DFT-PBEsol run on MnP-type PW, (1 0 0) face, thickness t = 11.4 Å (remark: doubtful: it includes the strain energy of another functional's geometry) finished: specific surface energy = 2.52 J/m^2